DFT results

CoNi3Al4Si4 in No. 8, periodic 2/2 multilayer
functional: PBEsol
electronic DOS in a window of about ±0.4 eV centered on the Fermi energy: 0.378 states/eV per atom

Nb4CN2 in No. 119
functional: rSCAN
electronic DOS in a window of about ±0.4 eV centered on the Fermi energy: 0.430 states/eV per atom